Q: What does vdW-DF give for a neutral V$_\text{Hf}$ center (site 1 of 2) in hafnium(IV) carbide (P6$_{3}$mc) (32-site supercell) (remark: doubtful: the moment doesn't fit the electron count, so bands are partly filled on this k-mesh)?
A: The net μ$_{spin}$ per cell is 1.123 μ_B and the max. atomic spin moment m$_{s}$ is 0.297 μ_B.

Task: estimate the PBE+D3(BJ) result for a sheet of dibismuth tritelluride (R-3m) (number of layers: 2).
Answer: average nearest-neighbor distance 3.098 Å, distance between the outermost atomic planes 17.73 Å and mean layer spacing 10.17 Å